r2SCAN linear response, mean field run on Ba2AgRuO5 (P4/mmm) finished: T_N^MFA (linear response) = 410 K
HSE06 hybrid DFT run on NaLiSnS3 (Cc) finished: theoretical minimum direct band gap = 3.15 eV
r2SCAN+U run on Cs2FeO(PO4) (C222_1) finished: density ρ = 3.93 g/cm^3, energy relative to competing phases = 10 meV atom⁻¹
r2SCAN meta-GGA run on yttrium dodecaboride (YB12) (Fm-3m) finished: E_form = -0.27 eV per atom
r2SCAN meta-GGA run on CoSnF7 (Cmcm) finished: density ρ = 4.28 g/cm^3, energy relative to competing phases = 1 meV atom⁻¹, energy of cohesion = 3.99 eV per atom
r2SCAN+rVV10 run on (H3O)2NaAl3F12 (Pmna) finished: V/N = 10.3 A^3/atom
Slack's formula on r2SCAN's elastic constants run on CsNaSn2 (P2_1/c) finished: κL (Slack, 300 K) = 0.3 W m⁻¹ K⁻¹
r2SCAN meta-GGA run on FeCoP2 (Pmc2_1) finished: density ρ = 6.57 g/cm^3, energy relative to competing phases = 1 meV atom⁻¹, energy of cohesion = 4.52 eV per atom, density of states at the Fermi level = 0.26 per eV per atom
r2SCAN meta-GGA run on Mg4TlBi3 (P4/mmm) finished: density ρ = 6.18 g/cm^3, energy relative to competing phases = 13 meV atom⁻¹, energy of cohesion = 2.23 eV per atom
r2SCAN+U run on NiCo(TeO3)2 (P3) finished: E_form = -1.19 eV per atom
r2SCAN+rVV10 run on K3Be2ZnAs3 (P-62m) finished: E_form = -0.55 eV per atom
r2SCAN meta-GGA run on CeB2C (Pmma) finished: density ρ = 6.12 g/cm^3, energy relative to competing phases = 23 meV atom⁻¹, energy of cohesion = 6.57 eV per atom, density of states at the Fermi level = 0.36 per eV per atom
r2SCAN meta-GGA run on Sr2CoO3Cl (Pmmn) finished: E_form = -2.42 eV per atom
r2SCAN+rVV10 run on rubidium tetrachloromanganate(II) (Rb2MnCl4) (I4/mmm) finished: theoretical minimum direct band gap = 3.64 eV
r2SCAN+rVV10 run on NbTeCl (P31m) finished: density ρ = 5.60 g/cm^3, energy relative to competing phases = 144 meV atom⁻¹, energy of cohesion = 4.46 eV per atom
the free ion's multiplets run on Yb2ZrS4 (Cmmm) finished: 300 K effective moment of the f-block ion in the free-ion limit = 0.00 μB
DFT (PBEsol) run on PaOs2Si2 (I4/mmm) finished: theoretical Eg = 0.00 eV
r2SCAN meta-GGA run on Li3Fe4S7 (R3) finished: V/N = 19.6 A^3/atom
DFT (PBE) run on ZrCr2H2 (I-4) finished: theoretical Eg = 0.00 eV
r2SCAN meta-GGA run on MgBe2N2 (P-3m1) finished: E_form = -1.21 eV per atom
r2SCAN meta-GGA run on Li4PdZnGe2 (P-4m2) finished: bulk modulus B = 66 GPa
DFT (PBEsol) run on Cs2Cr3ThO12 (R32) finished: density ρ = 3.89 g/cm^3
r2SCAN meta-GGA run on Rb5Tl2In2I9 (Immm) finished: density ρ = 4.31 g/cm^3, energy relative to competing phases = 16 meV atom⁻¹, energy of cohesion = 2.57 eV per atom
r2SCAN meta-GGA run on MgMnN2 (R-3m) finished: V/N = 9.0 A^3/atom